First-principles data

| Compound | Space group | Case | Functional | Remark | Result |
|---|---|---|---|---|---|
| WSSe | - | freestanding sheet, strained +3.2% along both in-plane axes | PBEsol+SOC | doubtful | directionally averaged hole effective mass (harmonic mean) 1.713 m₀ |
| GeSi7 | P-4m2 | -3% biaxial strain in the (001) plane, other dimensions held | PBE | doubtful: the gap is so narrow that the bands may be inverted | directionally averaged hole effective mass (harmonic mean) 0.206 m₀ |
| LiBiO3 | R-3c | -3% biaxial strain in the (0001) plane, other dimensions held | PBEsol | doubtful | directionally averaged hole effective mass (harmonic mean) 2.636 m₀ |
| Al4Ge | R-3m | - | r²SCAN | doubtful | directionally averaged hole effective mass (harmonic mean) 0.273 m₀ |
| elpasolite caesium lithium yttrium chloride | Fm3̄m | +2% axial strain along [110] at fixed cross-section | PBEsol | doubtful | directionally averaged hole effective mass (harmonic mean) 1.542 m₀ |
| Si₂GeO₆ | C222 | uniaxial strain ε = -2% along [100] | PBEsol+D3 | doubtful | directionally averaged hole effective mass (harmonic mean) 2.432 m₀ |
| CdK₄As₂ | R3̄m | - | PBEsol | - | directionally averaged hole effective mass (harmonic mean) 1.891 m₀ |
| ordered BaZr₀.₅Hf₀.₅O₃ | Fm3̄m | - | mBJ | doubtful | directionally averaged hole effective mass (harmonic mean) 1.481 m₀ |
| Cu₃BrI₂ | Cm | Cm ordering | vdW-DF | - | directionally averaged hole effective mass (harmonic mean) 0.595 m₀; G_Hill 6.94 GPa; polycrystalline Young's modulus (Hill) 19.62 GPa; highest phonon frequency at q = 0 for the cell used in the calculation 151.7 cm⁻¹; configurational energy (Imm2 ordering taken as zero) 2.708 meV per atom |
| Zn₃CaO₄ | Amm2 | biaxially strained by +1% in the (010) plane | PBEsol | doubtful | directionally averaged hole effective mass (harmonic mean) 0.694 m₀ |
| GaBi₂ScO₆ | R3̄ | biaxially strained by -2% in the (0001) plane | r²SCAN | doubtful | directionally averaged hole effective mass (harmonic mean) 1.638 m₀ |
| ScAl3O6 | R-3 | - | r²SCAN+D3(BJ) | doubtful | directionally averaged hole effective mass (harmonic mean) 1.363 m₀ |